Computed values

Calculations on HfGeS4 in #12 with r2SCAN+rVV10 yield an enthalpy of formation of -1.02 eV/atom.
With r2SCAN meta-GGA, we obtain for intermetallic TaIr3Sn5 in #156 an enthalpy of formation of -0.38 eV/atom.